First-principles data

With r2SCAN meta-GGA, we obtain for Pd<sub>2</sub>Ta<sub>5</sub>Mo<sub>2</sub>N<sub>6</sub> (0001) [P3m1, no. 156] a r2SCAN molecular adsorption energy of H<sub>2</sub> of -0.27 eV.

Calculations on InRh<sub>12</sub>Sb<sub>10</sub>Se<sub>13</sub> (1 0 1) [P1, no. 1] with r2SCAN meta-GGA yield a r2SCAN molecular adsorption energy of H<sub>2</sub> of -0.64 eV.

With r2SCAN meta-GGA, we obtain for Rh<sub>2</sub>Pd<sub>6</sub>ZnIn<sub>7</sub> (1 1 0) [Fd-3m, no. 227] a r2SCAN molecular adsorption energy of H<sub>2</sub> of -0.21 eV.

With r2SCAN meta-GGA, we obtain for Al<sub>2</sub>V<sub>4</sub>O<sub>9</sub> (01-12) [P-3c1, no. 165] a r2SCAN molecular adsorption energy of H<sub>2</sub> of -0.30 eV.

Calculations on Sc<sub>9</sub>Bi<sub>5</sub>O<sub>5</sub> (0 0 1) [C2/m, no. 12] with r2SCAN meta-GGA yield a r2SCAN molecular adsorption energy of H<sub>2</sub> of -0.15 eV.

With r2SCAN meta-GGA, we obtain for La<sub>3</sub>Cu<sub>4</sub>Sn<sub>4</sub> (1 1 0) [Immm, no. 71] a r2SCAN molecular adsorption energy of H<sub>2</sub> of -0.15 eV.

Calculations on Li<sub>2</sub>NiZnSb<sub>2</sub> (1 0 2) [I-42d, no. 122] with r2SCAN meta-GGA yield a r2SCAN molecular adsorption energy of H<sub>2</sub> of -0.41 eV.

With r2SCAN meta-GGA, we obtain for LiIrGaAl (1 1 1) [F-43m, no. 216] a r2SCAN molecular adsorption energy of H<sub>2</sub> of -0.08 eV.

With r2SCAN meta-GGA, we obtain for Mg<sub>4</sub>Pd<sub>5</sub>Sb<sub>4</sub> (1 0 0) [P-4m2, no. 115] a r2SCAN molecular adsorption energy of H<sub>2</sub> of -0.07 eV.

Calculations on NbGaGe (1 3 1) [Cmcm, no. 63] with r2SCAN meta-GGA yield a r2SCAN molecular adsorption energy of H<sub>2</sub> of -0.61 eV.

Calculations on Li<sub>4</sub>MgO<sub>3</sub> (0 1 0) [Imm2, no. 44] with r2SCAN meta-GGA yield a r2SCAN molecular adsorption energy of H<sub>2</sub> of -0.09 eV.

With r2SCAN meta-GGA, we obtain for the (100) surface of Co2GaGe [P21] a r2SCAN molecular adsorption energy of H<sub>2</sub> of -0.54 eV.

Calculations on Cu<sub>4</sub>Pd<sub>12</sub>S<sub>7</sub> (1 1 0) [I-43m, no. 217] with r2SCAN meta-GGA yield a r2SCAN molecular adsorption energy of H<sub>2</sub> of -0.72 eV.

With r2SCAN meta-GGA, we obtain for perovskite Mn<sub>2</sub>CrSbO<sub>6</sub> (1 0 1) a r2SCAN molecular adsorption energy of H<sub>2</sub> of -0.15 eV.

With r2SCAN meta-GGA, we obtain for HfAsS (2 1 1) [P4/nmm, no. 129] a r2SCAN molecular adsorption energy of H<sub>2</sub> of -0.23 eV.

Calculations on Y<sub>3</sub>Bi<sub>2</sub>O (0 0 1) [P4/nmm, no. 129] with r2SCAN meta-GGA yield a r2SCAN molecular adsorption energy of H<sub>2</sub> of -0.19 eV.

With r2SCAN meta-GGA, we obtain for the (100) surface of Na3PbNb4O12 [Im-3] a r2SCAN molecular adsorption energy of H<sub>2</sub> of -0.07 eV.

With r2SCAN meta-GGA, we obtain for CaLa<sub>2</sub>ZrO<sub>6</sub> (1 1 2) [P2<sub>1</sub>/c, no. 14] a r2SCAN molecular adsorption energy of H<sub>2</sub> of -0.16 eV.

With r2SCAN meta-GGA, we obtain for HfZrO<sub>4</sub> (1 0 0) [I-4m2, no. 119] a r2SCAN molecular adsorption energy of H<sub>2</sub> of -0.13 eV.

Calculations on YMgNiBi<sub>2</sub> (01-18) [R3m, no. 160] with r2SCAN meta-GGA yield a r2SCAN molecular adsorption energy of H<sub>2</sub> of -0.52 eV.

Calculations on RbBaTa<sub>2</sub>Nb<sub>3</sub>O<sub>9</sub> (0 0 1) [P4mm, no. 99] with r2SCAN meta-GGA yield a r2SCAN molecular adsorption energy of H<sub>2</sub> of -0.23 eV.

With r2SCAN meta-GGA, we obtain for HfZr<sub>2</sub>O<sub>6</sub> (1 1 0) [P4<sub>2</sub>/mnm, no. 136] a r2SCAN molecular adsorption energy of H<sub>2</sub> of -0.23 eV.

With r2SCAN meta-GGA, we obtain for the (001) surface of TaMoO4 [Pbcn] a r2SCAN molecular adsorption energy of H<sub>2</sub> of -0.38 eV.

Calculations on MoGaAl (0 1 0) [Cmcm, no. 63] with r2SCAN meta-GGA yield a r2SCAN molecular adsorption energy of H<sub>2</sub> of -0.60 eV.